α-cristobalite SiO₂(101) with a single-silanol density of 4.9 nm⁻², band of the bend of OH bonded to Hf and Si (the higher in wavenumber of 2 such; one mode per cell) at the reacting site after the step Ta-O-H* + HfCl4 → Ta-O-HfCl3* + HCl (earlier: TaCl5 binds at O-H and loses Cl as HCl, then H2O replaces the grafted group's Cl with OH, releasing HCl (four times)), cell covering 1.6 square nanometres
functional: GGA-PBEsol
remark: not checked against measurements; the product may have lower forms; rough, from few k-points
infrared intensity (per cell, summed over both in-plane directions): 30 km/mol